Simulation summary

compound; space group; functional; computed bandgap energy [eV]
Ti2Zn2InGa; P-6m2; r2SCAN; 0.0
BaPt2Ga2; I4/mmm, #139; HSE06; 0.0